PBEsol on HSE06 geometries run on monoclinic ZrO2 (space group P21/c), La on Zr's site next to La on Zr's site, charge -1, spin 1/2, about C1 symmetry (remark: this charge is never the stable one) finished: total lanthanum spin population = 0.01 electrons, total oxygen spin population = 1.02 electrons, total zirconium spin population = -0.03 electrons